Calculated properties

- O at the (10-11)[1-210] symmetric tilt grain boundary in hcp Ru, interstitial, 1.52 solute atoms per nm²: r2SCAN + Landauer transport (remark: this method missed its lab check on pure metals' clean boundaries; may not be converged) segregation-induced change in GB specific resistance 0.146 fΩ m², areal resistance 0.431 fΩ m², R̄ 41.2 %, specific Landauer conductance (per unit area) 0.9558 ×10¹⁵ S/m²
- N at the Σ5 (310)[001] symmetric tilt grain boundary in fcc Cu, interstitial site, solute coverage 1.24 atoms/nm²: r2SCAN + Landauer transport (remark: this method missed its lab check on pure metals' clean boundaries; may not be converged) segregation-induced change in GB specific resistance 0.195 fΩ m², areal resistance 0.348 fΩ m², R̄ 28.5 %, specific Landauer conductance (per unit area) 0.8192 ×10¹⁵ S/m²
- Ti-decorated Σ9 (221)[1-10] symmetric tilt grain boundary in fcc Rh, substitutional at Rh site, 4.62 solute atoms/nm²: r2SCAN + Landauer transport (remark: this method missed its lab check on pure metals' clean boundaries; may not be converged) segregation-induced change in GB specific resistance 0.232 fΩ m², areal resistance 0.636 fΩ m², R̄ 59.0 %, specific Landauer conductance (per unit area) 0.9266 ×10¹⁵ S/m²
- asymmetric Σ17 GB (1 -5 5)∥(-7 -1 1) in bcc Mo, θ = 61.9°, with C on an interstitial site, number 54 of 64 candidate sites, most stable first, ranked by a machine-learned force field, solute areal density 0.71 nm⁻²: r2SCAN + Landauer transport (remark: this method missed its lab check on pure metals' clean boundaries) segregation-induced change in GB specific resistance 0.031 fΩ m², areal resistance 0.983 fΩ m², ⟨R⟩ for electrons impinging from the (1 -5 5) grain 52.9 %, ⟨R⟩ for electrons impinging from the (-7 -1 1) grain 55.5 %, specific Landauer conductance (per unit area) 0.5510 ×10¹⁵ S/m²